First-principles data

HISS run on near-interface V_Si for SiO₂ on polar-face 4H-SiC (model 3), 3.2 Å into 4H-SiC from interface 1 (Si face, (0001), 4H-SiC/SiO₂), site bonded to 4 C (remark: one site in one model; the same calculation in HSE06 missed its lab check) finished: defect effective U parameter centered on charge state -2 = 0.70 eV, defect effective U parameter centered on charge state -3 = 0.59 eV
TASK run on O_i point defect near the interface of a-HfO₂ on a-SiO₂, distance to interface 1 = 4.0 Å, in a-SiO₂, CN(O) = 2 at q = +2, CN(Hf) = 3 at q = -2 (remark: one site in one model; the defect moves or rebonds away from this site; its depth differs with its charge; the same calculation in HSE06 missed its lab check) finished: defect effective U parameter centered on charge state +1 = 0.55 eV, defect effective U parameter centered on charge state 0 = 0.47 eV
HISS run on interstitial H near the HfSiO₄/Si(001) interface, 0.2 Å into the amorphous HfSiO4 from interface 1, the upper (001) face of Si against HfSiO4, bonded to 1 Hf + 1 Si at charge +1, bonded to 1 Si at charge -1 (remark: one site in one model; includes a wider rearrangement of the stack; its rebonding leaves an atom further out short of a bond; not converged with the cell's size; the same calculation in HSE06 missed its lab check) finished: defect effective U parameter centered on charge state 0 = -1.71 eV
HISS run on interstitial C near the interface of SiO2 on Si3N4, 1.3 Å into the amorphous SiO2 from interface 2, bonded to 1 N + 1 O + 1 Si at charge +2, bonded to 1 O + 2 Si at charge -2 (remark: one site in one model; the defect moves or rebonds away from this site; the same calculation in HSE06 missed its lab check) finished: defect effective U parameter centered on charge state -1 = 1.31 eV